{"compound": "Sr2CuGa3", "space_group": "#25", "method": "mBEEF", "mean density of states in a window of roughly ±0.2 eV centred on EF [states/eV per atom]": 0.629}
{"compound": "AgIn5", "space_group": "#123", "method": "DFT-LDA", "mean density of states in a window of roughly ±0.2 eV centred on EF [states/eV per atom]": 0.432}
{"compound": "ScAg2Ga2", "space_group": "#139", "method": "r2SCAN meta-GGA", "mean density of states in a window of roughly ±0.2 eV centred on EF [states/eV per atom]": 0.607}
{"compound": "CdRhF6", "space_group": "R-3", "method": "vdW-DF-C09", "mean density of states in a window of roughly ±0.2 eV centred on EF [states/eV per atom]": 0.835, "spin polarisation near the Fermi level [%]": -94.66, "largest single-site spin moment (m_max) [μ_B]": 0.635}